Computed values

Ti in place of Si at the Σ = 5 (310) symmetric tilt grain boundary (tilt axis [001]) in fluorite CoSi2, solute coverage of one atom per 0.89 nm² / GGA-PBEsol (remark: not checked against measurements; the fracture surfaces are metastable) / Rice-Wang change in work of separation per solute atom, solute left in its as-cleaved position (negative if embrittling) 0.50 eV
copper at the Σ9 (114)[1-10] symmetric tilt grain boundary in bcc tungsten, solute coverage of one atom per 0.85 nm² / GGA-PBEsol (remark: only its sign in r2SCAN was checked against measurements) / Rice-Wang change in cleavage work per impurity atom (negative when embrittling), impurity at its minimum-energy site on either cleaved surface -1.03 eV